Compound	Space group	Case	Theory	Magnetic ions' share of the states at the poorer edge of the gap by DMFT, taken as 0 if there is no gap or a wide band sets it [%]
LaMn₂Si₂	I4/mmm, tetragonal	double counting: fixed, kelvin: 600	r2SCAN+DMFT at 600 K with a fixed double counting	0.00